Computed values

C16H24CdN8O8 (P-1, triclinic) by r2SCAN+rVV10 -> ΔH_f -0.43 eV/atom
LiAmO2 (Pnma) by r2SCAN -> plasma frequency ω_p 0.82 eV, Fermi velocity v_F (rms) 1.15 ×10⁵ m/s, resistivity–mean free path product (ρλ) 90.9 ×10⁻¹⁶ Ω m², minimum plasma frequency 0.48 eV, largest intraband plasma frequency 1.03 eV, ρλ along the most favorable axis 61.4 ×10⁻¹⁶ Ω m²
Cs6H4S (Cmcm, orthorhombic) by r2SCAN + spin-orbit coupling -> VB spin splitting 0.00 meV, valence-band spin-splitting strength α_v 0.00 eV Å, energy separation of the spin-split conduction bands 0.00 meV, CB spin-splitting coefficient α 0.00 eV Å
Ga4CuRh3 (I4/mmm, tetragonal) by r2SCAN -> reflectance (λ = 450 nm) 44 %, reflectance (λ = 550 nm) 47 %, reflectance (λ = 633 nm) 55 %, reflectance (λ = 650 nm) 56 %
AlAg2CaF8 (P2/m, monoclinic) by r2SCAN -> V_zz(Ag) -11.0 ×10²¹ V/m², η_Q(Ag) 0.18, V_zz(Ca) 5.04 ×10²¹ V/m², η_Q(Ca) 0.02, absolute value of the nuclear quadrupole coupling constant of calcium 4.97 MHz, highest-frequency Ca NQR line 1.07 MHz
Zn2Co12P7 (P-6, hexagonal) by r2SCAN -> magnetization 0.12 T, spin polarization of the density of states at the Fermi level -1 %
hexagonal YPO4 by r2SCAN -> mean net atomic charge of Y from Bader analysis 2.37 e, mean net atomic charge of P from Bader analysis 3.89 e, mean net atomic charge of O from Bader analysis -1.56 e
Rh3Sc2Ca (P4/mmm, tetragonal) by r2SCAN -> unscreened free-electron (Drude) plasma energy 5.38 eV, minimum principal-axis bare plasma energy ħω_p,min 5.25 eV, ħω of the lowest plasmon 10.74 eV, localised surface plasmon Q factor (−ε_1/ε_2) for 633 nm light 0.66, solar absorptance α_s (opaque) 38 %, luminous transmittance T_lum for a 10 nm thin film 45 %